We ran optB86b-vdW on a bilayer of α-In2Se3-type Ga2Se3 (fourfold side down) in AbBcA AbBcA stacking (sites lettered from the bottom, anions in capitals) (remark: not checked against measurements; rough, as the gap is nearly or fully closed; sensitive to the choice of valence shells) and found that its energy relative to AbBcA BcCaB stacking is 85.55 meV per unit cell and its interlayer spacing between the facing atomic planes is 3.846 Å.